Simulation summary

[DFT (r2SCAN)] amorphous Ta50Si20N30 with one Ta atom replaced by Hf, site average (remark: not checked against measurements; a learned potential made the glass; sites were chosen for an easy hop of the host's atom): vacancy binding energy, E_b, with a neighbouring Ta vacancy (positive if attractive) = 0.27 eV, migration barrier into a neighboring Ta vacancy = 1.53 eV, excess activation energy of vacancy-mediated hopping over Ta's own (hop barrier difference less vacancy binding) = -0.67 eV